With DFT (LDA), we obtain for a perovskite SrTiO3/CaZrO3 (111) superlattice (2/2 cation-layer stacking, stress-free) (remark: not checked against measurements) an energy of formation from the perovskites, 0.5 SrTiO3 + 0.5 CaZrO3 of 125.2 meV per formula unit.